## CaRhSn2 (space group Cmcm), r2SCAN-optimized geometry with lattice parameters a < c < b
hybrid DFT (HSE06) results
specific Sharvin conductance, (111) plane: 0.424 ×10¹⁵ S/m²

## PtSn4 (space group Ccce), r2SCAN cell and atomic positions, with b > a > c
hybrid DFT (HSE06) results
specific Sharvin conductance, (111) plane: 0.293 ×10¹⁵ S/m²

## CuBe (space group Pm-3m)
TASK results
remark: not checked against measurements
specific Sharvin conductance, (001) plane: 1.14 ×10¹⁵ S/m²
specific Sharvin conductance, (110) plane: 1.16 ×10¹⁵ S/m²
specific Sharvin conductance, (111) plane: 1.23 ×10¹⁵ S/m²
orientation-averaged ballistic conductance per unit area: 1.18 ×10¹⁵ S/m²

## B2 YMg (space group Pm-3m), structure optimized with r2SCAN
LAK results
specific Sharvin conductance, (001) plane: 0.578 ×10¹⁵ S/m²
specific Sharvin conductance, (110) plane: 0.616 ×10¹⁵ S/m²
specific Sharvin conductance, (111) plane: 0.589 ×10¹⁵ S/m²

## gamma-zirconium monohydride (space group P42/mmc), structure optimized with r2SCAN
DFT (PBEsol) results
specific Sharvin conductance, (001) plane: 0.736 ×10¹⁵ S/m²
specific Sharvin conductance, (100) plane: 0.454 ×10¹⁵ S/m²
specific Sharvin conductance, (110) plane: 0.456 ×10¹⁵ S/m²
specific Sharvin conductance, (101) plane: 0.589 ×10¹⁵ S/m²
specific Sharvin conductance, (111) plane: 0.549 ×10¹⁵ S/m²

## Zr5Sn3 (space group P63/mcm), structure optimized with r2SCAN
LAK results
specific Sharvin conductance, (0001) plane: 0.307 ×10¹⁵ S/m²
specific Sharvin conductance, (10-10) plane: 0.206 ×10¹⁵ S/m²
specific Sharvin conductance, (11-20) plane: 0.209 ×10¹⁵ S/m²
specific Sharvin conductance, (10-11) plane: 0.280 ×10¹⁵ S/m²

## LaPt2B (space group P6222), structure optimized with r2SCAN
hybrid DFT (HSE06) results
specific Sharvin conductance, (0001) plane: 0.259 ×10¹⁵ S/m²
specific Sharvin conductance, (10-10) plane: 0.210 ×10¹⁵ S/m²
specific Sharvin conductance, (11-20) plane: 0.213 ×10¹⁵ S/m²
specific Sharvin conductance, (10-11) plane: 0.233 ×10¹⁵ S/m²

## NaCu4Sb2 (space group R-3m), structure optimized with r2SCAN
LAK results
specific Sharvin conductance, (0001) plane: 0.0421 ×10¹⁵ S/m²
specific Sharvin conductance, (10-10) plane: 0.460 ×10¹⁵ S/m²
specific Sharvin conductance, (11-20) plane: 0.438 ×10¹⁵ S/m²
specific Sharvin conductance, (10-11) plane: 0.456 ×10¹⁵ S/m²

## SrNi2Ge (space group P63/mmc)
TASK results
remark: not checked against measurements
specific Sharvin conductance, (0001) plane: 0.166 ×10¹⁵ S/m²
specific Sharvin conductance, (10-10) plane: 0.878 ×10¹⁵ S/m²
specific Sharvin conductance, (11-20) plane: 0.865 ×10¹⁵ S/m²
specific Sharvin conductance, (10-11) plane: 0.834 ×10¹⁵ S/m²
orientation-averaged ballistic conductance per unit area: 0.695 ×10¹⁵ S/m²

## Cr3Si-type Mo3Pt, structure optimized with r2SCAN
hybrid DFT (HSE06) results
remark: the lattice has imaginary phonons at 295 K in one or more functionals
specific Sharvin conductance, (001) plane: 0.692 ×10¹⁵ S/m²
specific Sharvin conductance, (110) plane: 0.758 ×10¹⁵ S/m²
specific Sharvin conductance, (111) plane: 0.795 ×10¹⁵ S/m²

## klockmannite copper(II) selenide (space group P63/mmc), structure optimized with r2SCAN
LAK results
specific Sharvin conductance, (0001) plane: 0.138 ×10¹⁵ S/m²
specific Sharvin conductance, (10-10) plane: 0.371 ×10¹⁵ S/m²
specific Sharvin conductance, (11-20) plane: 0.376 ×10¹⁵ S/m²
specific Sharvin conductance, (10-11) plane: 0.365 ×10¹⁵ S/m²

## IrGa2 (space group Cmcm), r2SCAN structure, axes a < c < b
LAK results
specific Sharvin conductance, (001) plane: 0.189 ×10¹⁵ S/m²
specific Sharvin conductance, (100) plane: 0.580 ×10¹⁵ S/m²
specific Sharvin conductance, (010) plane: 0.179 ×10¹⁵ S/m²
specific Sharvin conductance, (110) plane: 0.558 ×10¹⁵ S/m²
specific Sharvin conductance, (101) plane: 0.550 ×10¹⁵ S/m²
specific Sharvin conductance, (011) plane: 0.177 ×10¹⁵ S/m²

## gamma-Nb4N3, structure optimized with r2SCAN
DFT (PBEsol) results
specific Sharvin conductance, (001) plane: 0.602 ×10¹⁵ S/m²
specific Sharvin conductance, (100) plane: 0.761 ×10¹⁵ S/m²
specific Sharvin conductance, (110) plane: 0.725 ×10¹⁵ S/m²
specific Sharvin conductance, (101) plane: 0.765 ×10¹⁵ S/m²
specific Sharvin conductance, (111) plane: 0.737 ×10¹⁵ S/m²

## ScOs2 (space group P63/mmc)
DFT (r2SCAN) results
remark: not checked against measurements
specific Sharvin conductance, (0001) plane: 0.953 ×10¹⁵ S/m²
specific Sharvin conductance, (10-10) plane: 0.474 ×10¹⁵ S/m²
specific Sharvin conductance, (11-20) plane: 0.483 ×10¹⁵ S/m²
specific Sharvin conductance, (10-11) plane: 0.671 ×10¹⁵ S/m²
orientation-averaged ballistic conductance per unit area: 0.698 ×10¹⁵ S/m²

## NbRh3 (space group P63/mmc)
TASK results
remark: not checked against measurements
specific Sharvin conductance, (0001) plane: 0.832 ×10¹⁵ S/m²
specific Sharvin conductance, (10-10) plane: 0.766 ×10¹⁵ S/m²
specific Sharvin conductance, (11-20) plane: 0.763 ×10¹⁵ S/m²
specific Sharvin conductance, (10-11) plane: 0.888 ×10¹⁵ S/m²
orientation-averaged ballistic conductance per unit area: 0.841 ×10¹⁵ S/m²

## RuSb (space group Pnma), geometry optimized at the r²SCAN level, axis convention b < a < c
DFT (r2SCAN) results
specific Sharvin conductance, (111) plane: 0.664 ×10¹⁵ S/m²